DFT results

Mn2Fe(CN)6 [P-31m, #162], Cu_i center
functional: r²SCAN
Cu binding energy (one added atom): -2.17 eV
relaxation volume Ω_rel of an interstitial copper atom: 7.9 Å³
M_tot(host cell + one Cu atom) − M_tot(host cell): 1 μB